Calculations on 4H-SiC (initial structure: P63mc) with non-SCC DFTB (tight binding) yield a relative total energy (P3m1 phase taken as zero) of 1.25 meV atom⁻¹.